Ge(111) surface with each topmost Ge atom bonded to one H atom, etch step (*Ge)SiH2F → *GeF + SiH2(g) (SiH2 leaving), A_cell = 1.25 nm² / r2SCAN+rVV10 (remark: its k-points omit Γ, so the gap may be too wide; other bonds change too) / highest occupied orbital energy ε_HOMO of the slab relative to E_vac (post-step, any volatile product removed): -4.99 eV / slab LUMO energy vs. vacuum after reaction, with any gas-phase product removed: -3.51 eV
Si(110) surface with each topmost Si atom bonded to one H atom, etch step Br2(g) → Br (held as an anion, near the surface but with no covalent bond to it) + Br (on the site's own Si and its neighbour Si), with the surface's Si-Si (the named bond) parted (the first reaction of Br2 near the Si-Si chain bond of (*Si)(*SiH)SiBr2; once the site has reacted with 1 HBr), A_cell = 1.25 nm² / r2SCAN+rVV10 (remark: its k-points omit Γ, so the gap may be too wide) / slab valence band maximum (VBM) including surface states, relative to vacuum, before reaction: -5.57 eV / energy of the lowest unoccupied state of the initial slab, referenced to vacuum: -3.58 eV
β-Si3N4(0001) with 6.0 NH2 and 6.0 NH per nm², reaction N-H* + N-Ti(NMe2)3* → (N)2Ti(NMe2)2* + HNMe2 (later ligand exchange; following N-H* + Ti(NMe2)4 → N-Ti(NMe2)3* + HNMe2; the grafted Ti is bonded to one NH of the surface), 1.50 nm² cell / r2SCAN+rVV10 (remark: may be largely strain) / highest occupied orbital energy E_HOMO of the reacted slab (vacuum level at zero, any gaseous product desorbed): -4.40 eV / energy of the slab's lowest unoccupied state relative to the vacuum level after reaction and removal of any gas-phase product: -1.60 eV / change in outward dipole moment per cell from the pre-reaction to the post-reaction surface (any gaseous product removed): -0.16 e Å
(2×1) Si0.5Ge0.5(100) with one chlorine atom chemisorbed on each atom of the surface dimers, etch step H(g) → H (on the site's neighbour Si), with the surface's Si-Si parted (the first reaction of H• near the Ge-Si back bond of (*Ge)(*Si)(*SiCl)GeCl), near the site: one Si that starts bonded to Si at 2.35, Si at 2.37, Si at 2.38 and Ge at 2.41 Å, 1.22 nm² cell / r2SCAN+rVV10 (remark: its k-points omit Γ, so the gap may be too wide; one random arrangement of the alloy) / slab valence band maximum (VBM) including surface states, relative to vacuum, before reaction: -6.30 eV / energy of the lowest unoccupied state of the initial slab, referenced to vacuum: -4.82 eV
OH-terminated α-cristobalite SiO2(101) with 4.9 OH nm⁻² as single silanols, reaction O-Sn(tBu)(NMe2)2* + NH3 → O-Sn(tBu)(NH2)(NMe2)* + HNMe2 (co-reactant's ligand exchange; following O-H* + Sn(tBu)(NMe2)3 → O-Sn(tBu)(NMe2)2* + HNMe2; the grafted Sn is bonded to one O of the surface), A_cell = 1.63 nm² / r2SCAN+rVV10 / highest occupied orbital energy E_HOMO of the reacted slab (vacuum level at zero, any gaseous product desorbed): -5.80 eV / energy of the slab's lowest unoccupied state relative to the vacuum level after reaction and removal of any gas-phase product: -1.59 eV / change in outward dipole moment per cell from the pre-reaction to the post-reaction surface (any gaseous product removed): 0.06 e Å
bare α-Al2O3(0001), reaction Zr(NMe2)4 → Zr(NMe2)3* + NMe2* (dissociative adsorption), A_cell = 1.37 nm² / r2SCAN+rVV10 / highest occupied orbital energy E_HOMO of the unreacted slab (vacuum level at zero): -6.70 eV / E_LUMO of the slab vs. vacuum (before the step): -1.34 eV
bare GaSb(110), etch step SF4(g) → F (on 1 Ga) + SF3 (on 1 Sb) (SF4 breaking its S-F bond), 1.58 nm² cell / r2SCAN+rVV10 (remark: its k-points omit Γ, so the gap may be too wide) / slab valence band maximum (VBM) including surface states, relative to vacuum, before reaction: -5.12 eV / energy of the lowest unoccupied state of the initial slab, referenced to vacuum: -3.79 eV
4H-SiC(000-1), with one H on each top C atom, etch step (*Si)3CH + CH3(g) → (*Si)3C• + CH4(g) (CH3• taking H), 0.98 nm² cell / r2SCAN+rVV10 (remark: on the hexagonally stacked one of this polytype's two terraces) / slab valence band maximum (VBM) including surface states, relative to vacuum, before reaction: -4.09 eV / energy of the lowest unoccupied state of the initial slab, referenced to vacuum: -1.16 eV / change in the slab's outward dipole per simulation cell on going from the unreacted surface to the saddle point: -0.05 e Å
otherwise H-covered diamond(111), reaction NH2* → NH* + H* (decomposition of an adsorbed fragment; the group's H moves to a surface C atom that is two bonds from its site) at two neighbouring top atoms (C-NH2 and bare C), A_cell = 0.88 nm² / r2SCAN+rVV10 (remark: its k-points omit Γ, so the gap may be too wide) / highest occupied orbital energy E_HOMO of the unreacted slab (vacuum level at zero): -4.14 eV / E_LUMO of the slab vs. vacuum (before the step): -2.00 eV
(10-10) face of GaN with one F adsorbed on each topmost Ga site and one H on each topmost N site, etch step *GaF + HF(g) → *GaF-F + H (on 1 N) (HF splitting its H-F bond), A_cell = 0.99 nm² / r2SCAN+rVV10 / slab valence band maximum (VBM) including surface states, relative to vacuum, before reaction: -8.09 eV / energy of the lowest unoccupied state of the initial slab, referenced to vacuum: -5.20 eV / μ⊥(products adsorbed) − μ⊥(initial surface) per cell, positive toward the vacuum: -0.05 e Å
H-covered Si0.25Ge0.75(001)-2×1, strained to the lattice of Si (−3.0%), reaction H* + H* → H2(g) (recombinative desorption) at neighbouring atoms of two dimers in one row (Si-H and Si-H), A_cell = 2.36 nm² / r2SCAN+rVV10 (remark: its k-points omit Γ, so the gap may be too wide; one random arrangement of the alloy) / highest occupied orbital energy E_HOMO of the unreacted slab (vacuum level at zero): -4.96 eV / E_LUMO of the slab vs. vacuum (before the step): -3.17 eV / highest occupied orbital energy E_HOMO of the reacted slab (vacuum level at zero, any gaseous product desorbed): -4.96 eV
hydroxylated m-HfO2(-111) (2.3 terminal OH nm⁻², 2.3 bridging OH nm⁻²), reaction O-H* + GeBr4 → O-GeBr3* + HBr (first ligand exchange), A_cell = 1.31 nm² / r2SCAN+rVV10 / highest occupied orbital energy E_HOMO of the unreacted slab (vacuum level at zero): -7.02 eV / E_LUMO of the slab vs. vacuum (before the step): -2.18 eV
clean rutile-type SnO2(110), etch step *Sn + *OH + HF(g) → *Sn-F + H2O(g) (HF turning OH into H2O; once the site has reacted with 1 HF), A_cell = 1.29 nm² / r2SCAN+rVV10 (remark: sensitive to the slab's thickness) / slab valence band maximum (VBM) including surface states, relative to vacuum, before reaction: -7.89 eV / energy of the lowest unoccupied state of the initial slab, referenced to vacuum: -6.44 eV / highest occupied orbital energy ε_HOMO of the slab relative to E_vac (post-step, any volatile product removed): -8.32 eV / slab LUMO energy vs. vacuum after reaction, with any gas-phase product removed: -7.01 eV
clean w-ZnO(10-10), etch step CH2F2(g) → CH2F (on 1 O and 1 Zn) + F (on 1 Zn), with the surface's Zn-O formed, and Zn-O parted (CH2F2 breaking its C-F bond), A_cell = 1.34 nm² / r2SCAN+rVV10 / slab valence band maximum (VBM) including surface states, relative to vacuum, before reaction: -5.91 eV / energy of the lowest unoccupied state of the initial slab, referenced to vacuum: -4.68 eV / change in the slab's outward dipole per simulation cell on going from the unreacted surface to the saddle point: -0.13 e Å
amorphous InGaZnO4 with 6.9 OH per nm², reaction OH* + aniline → NHPh* + H2O (surface group's replacement), 1.16 nm² cell / r2SCAN+rVV10 (remark: one patch of a glass that a learned potential made) / highest occupied orbital energy E_HOMO of the unreacted slab (vacuum level at zero): -5.87 eV / E_LUMO of the slab vs. vacuum (before the step): -4.00 eV